Simulation summary

At the r2SCAN+rVV10 level, MgS (P-6m2) shows a magnetic moment per atom of 0.00 μB/atom.
At the r2SCAN meta-GGA level, Mn2YH4 (I41/a) shows a magnetic moment per atom of 0.00 μB/atom.